a-InGaZnO4 obtained at a quenching rate of 270 K ps⁻¹, O atom (bonded to 2 Ga and 1 Zn at 1.83 to 1.92 Å), defect-free, melt-quenched sample 3
functional: r2SCAN
remark: such values missed their lab check; a learned potential made the glass
C_Q (e²qQ/h) of ¹⁷O: 5.60 MHz
quadrupole asymmetry parameter η: 0.27

amorphous In-Ga-Zn oxide (In:Ga:Zn = 4:1:1), O atom (bonded to 3 In and 1 Zn; 2.63 Å from the defect) at an O vacancy holding two H (charge +2; as one H on metal and a hydroxyl; the missing O was bonded to 3 In and 1 Zn; nearest metals Zn at 1.9 Å, In at 2.1 Å, In at 2.2 Å, In at 2.4 Å and In at 3.6 Å)
functional: r2SCAN
remark: such values missed their lab check; a learned potential made the glass
C_Q (e²qQ/h) of ¹⁷O: 5.06 MHz
quadrupole asymmetry parameter η: 0.31

amorphous In-Zn-O with In:Zn = 1:1, O atom (bonded to 3 In and 1 Zn at 1.91 to 2.26 Å), defect-free, melt-quenched sample 4
functional: r2SCAN
remark: such values missed their lab check; a learned potential made the glass
C_Q (e²qQ/h) of ¹⁷O: 2.06 MHz
quadrupole asymmetry parameter η: 0.16